| crystal | space group | case | theory | result | lab value |
|---|---|---|---|---|---|
| Fe5Ni3Pt2 | P4/mmm | Ru(Fe) defect (next to 4 Fe and 8 Pt), 20% Ru-doped | DFT-PBEsol | lattice constant a 2.607 Å; lattice constant c 17.83 Å; mean distance from the doped site to its 12 nearest neighbours 2.681 Å; change in volume per atom 1.694 % | - |
| C2Ge2Si3Ta | Cm | Al(Si) defect (site 1 of 3), sublattice concentration 1/9 | DFT-PBEsol | lattice constant a 9.800 Å; lattice constant b 3.049 Å; lattice constant c 7.691 Å; mean distance from the doped site to its 3 nearest neighbours 1.940 Å; change in volume per atom 0.934 % | - |
| titania | Pnma | - | DFT-PBE | lattice constant a 5.979 Å; lattice constant b 3.771 Å; lattice constant c 9.053 Å; density 2.599 g/cm³; mean distance to the nearest neighbour 1.841 Å; shortest distance between two atoms 1.785 Å | TiO2 (tetragonal): density 4.24 g/cm³ (X-ray) |
| Ge2Si3Sn | P3m1 | Pb(Sn) defect (next to 3 Ge and 1 Si), 16.7% Pb-doped | DFT-PBEsol | lattice constant a 4.033 Å; lattice constant c 19.82 Å; mean distance from the doped site to its 4 nearest neighbours 2.614 Å; change in volume per atom 0.458 % | - |
| S4SnTi | P-3m1 | at a (0001) biaxial strain of -1.2% | PBE+D3(BJ) | lattice constant a 3.488 Å; lattice constant c 11.41 Å | - |
| Heusler LiAg2In | Fm-3m | Sn substituting for Li, 1 in 8 | DFT-PBEsol | lattice constant a 6.532 Å; mean distance from the doped site to its 8 nearest neighbours 2.891 Å; change in volume per atom 2.572 % | - |
| GaSe | P-6m2 | Zn substituting for Ga (site 2 of 2), under +1% of biaxial strain in the (0001) plane, 1 in 16 | PBE+D3(BJ) | lattice constant a 3.817 Å; lattice constant c 15.50 Å; mean distance from the doped site to its 4 nearest neighbours 2.446 Å; change in volume per atom -1.833 % | - |
| ordered Ga0.5Al0.5As0.5Sb0.5 | R3m | - | DFT-PBEsol | lattice constant a 4.172 Å; lattice constant c 20.50 Å | - |